[DFT (PBE)] ZrSnS4, nanosheet: lattice constant a = 3.679 Å, lattice constant b = 6.477 Å, mean distance to the nearest neighbour = 2.572 Å, height between the outermost atoms = 2.931 Å, shortest distance from S to its first shell of neighbours = 2.568 Å, longest distance from S to its first shell of neighbours = 2.648 Å
[DFT (PBEsol)] Sr3HfSnO7 (I4mm), +2.25% biaxial strain in the (001) plane: lattice constant a = 4.175 Å, lattice constant c = 20.38 Å, density = 6.281 g/cm³, mean distance to the nearest neighbour = 2.172 Å, shortest distance from Sr to its first shell of neighbours = 2.362 Å, longest distance from Sr to its first shell of neighbours = 2.952 Å
[DFT (PBE)] MoSeTe, nanosheet, +1.2% uniaxial strain in its plane, at right angles to a shortest lattice vector: lattice constant a = 3.429 Å, lattice constant b = 6.009 Å, mean distance to the nearest neighbour = 2.610 Å, height between the outermost atoms = 3.647 Å, shortest distance from Mo to its first shell of neighbours = 2.550 Å, longest distance from Mo to its first shell of neighbours = 2.744 Å
[DFT (PBE)] InGaPSb (No. 156): lattice constant a = 4.273 Å, lattice constant c = 7.168 Å, density = 4.941 g/cm³, mean distance to the nearest neighbour = 2.594 Å, shortest distance from P to its first shell of neighbours = 2.551 Å, longest distance from P to its first shell of neighbours = 2.576 Å
[DFT (PBE)] TaW3Si8 (No. 47), +2% biaxial strain in the (001) plane: lattice constant a = 3.305 Å, lattice constant b = 6.619 Å, lattice constant c = 7.896 Å, density = 9.203 g/cm³, mean distance to the nearest neighbour = 2.622 Å, shortest distance from W to its first shell of neighbours = 2.632 Å
[DFT (PBE)] Si2P2O (No. 36), +2% biaxial strain in the (001) plane: lattice constant a = 10.31 Å, lattice constant b = 6.495 Å, lattice constant c = 5.893 Å, density = 2.258 g/cm³, mean distance to the nearest neighbour = 1.914 Å, shortest distance from O to its first shell of neighbours = 1.688 Å
[DFT (PBE)] BaSrZr2S6 (No. 187), at 1 GPa: lattice constant a = 6.796 Å, lattice constant c = 6.200 Å, density = 4.016 g/cm³, mean distance to the nearest neighbour = 2.723 Å, shortest distance from Ba to its first shell of neighbours = 3.399 Å, longest distance from Ba to its first shell of neighbours = 3.633 Å
[DFT (PBE)] ordered Ta1.5Nb0.5O5 (No. 25): lattice constant a = 3.857 Å, lattice constant b = 7.418 Å, lattice constant c = 6.234 Å, density = 7.408 g/cm³, mean distance to the nearest neighbour = 1.938 Å